Calculated properties

According to ωB97M-V//ωB97X-D3(BJ), the gas-phase dissociation SiHCl⁺ → SiH + Cl⁺ (remark: not checked against measurements) has a dissociation energy at 0 K of 8.36 eV.
According to ωB97M-V//ωB97X-D3(BJ), the gas-phase dissociation TeO(OH)⁺ → TeO + OH⁺ (remark: not checked against measurements) has a dissociation energy at 0 K of 6.93 eV.
At the HISS level, an O vacancy with added NH near the interface of amorphous HfO2 on amorphous InGaZn4O7 (0.6 Å deep in a-InGaZn4O7, measured from interface 1) (remark: one site in one model; not checked against measurements) shows a BE relative to a free NH radical (positive = bound), charge state +1 initial and final of 3.99 eV and a BE relative to a free NH radical (positive = bound), charge state 0 initial and final of 5.48 eV.
According to r2SCAN+rVV10//rev-vdW-DF2, CH3Cl* on Si-terminated t-MoSi2(112) (remark: the same calculation in rev-vdW-DF2 missed its lab check on binding energies) has an adsorption free energy in the harmonic approximation at 200 °C and 10 Pa of 0.62 eV, an adsorption free energy in the harmonic approximation at 300 °C and 10 Pa of 0.82 eV and an adsorption free energy in the harmonic approximation at 400 °C and 10 Pa of 1.01 eV.